Mg$_{2}$BeZn$_{2}$Te$_{5}$ (No. 119), -2.4% [110] uniaxial strain, lateral dimensions fixed; r2SCAN meta-GGA; calculated smallest direct gap 2.417 eV
IrN$_{2}$ (No. 14), (100) in-plane biaxial strain of -0.75%; HSE06 hybrid DFT; calculated smallest direct gap 1.795 eV; hole mass (harmonic mean over directions) 0.392 m_e; mean in-plane stress, positive in tension -7.829 GPa
BAl3Sb2As2 (Cmm2); HSE06 hybrid DFT; calculated smallest direct gap 0.808 eV
Mg$_{2}$Ta$_{2}$O$_{7}$ (No. 12); r2SCAN meta-GGA; calculated smallest direct gap 4.515 eV
C$_{10}$H$_{6}$Br$_{2}$N$_{2}$O$_{4}$ (No. 2); HSE06+D3; calculated smallest direct gap 2.330 eV
LiAg$_{2}$BiCl$_{6}$ (No. 146); HSE06 hybrid DFT; calculated smallest direct gap 4.436 eV
TiNBr (No. 166), (0001) in-plane biaxial strain of +1.5%; evGW0@r2SCAN; calculated smallest direct gap 2.644 eV
AlAsO$_{4}$ (No. 20), (001) in-plane biaxial strain of -3%; HLE16; calculated smallest direct gap 5.015 eV
Sn$_{3}$HfS$_{3}$Se$_{5}$ (No. 156), +2% biaxial strain in (0001), no Poisson relaxation; vdW-DF2; calculated smallest direct gap 1.085 eV
alpha-Ga$_{2}$O$_{3}$; QSGW; calculated smallest direct gap 6.247 eV [experiment: smallest direct gap 5.3 eV (α (corundum))]
Pd2TeSeO6 (Cm), +1% uniaxial strain along [010]; rev-vdW-DF2; calculated smallest direct gap 0.891 eV
ordered CuIn$_{0.5}$Ga$_{0.5}$S$_{2}$ (No. 121), external pressure of 3 GPa; HSE06 hybrid DFT; calculated smallest direct gap 1.622 eV; hole mass (harmonic mean over directions) 0.434 m_e
C$_{16}$H$_{11}$N$_{3}$ (No. 2), external pressure of 3 GPa; HLE16; calculated smallest direct gap 1.876 eV
In$_{4}$Al$_{2}$NAs$_{5}$ (No. 156), external pressure of 4.5 GPa; revM06; calculated smallest direct gap 1.364 eV
GeSi$_{5}$ (No. 13), (001) in-plane biaxial strain of +2%; HSE06 hybrid DFT; calculated smallest direct gap 0.793 eV; hole mass (harmonic mean over directions) 0.197 m_e; energy relative to the unstrained cell 8.793 meV/atom; mean in-plane stress, positive in tension 3.356 GPa
KCN (No. 9), external pressure of 2 GPa; HSE06 hybrid DFT; calculated smallest direct gap 6.545 eV; median energy of the optical transitions 12.12 eV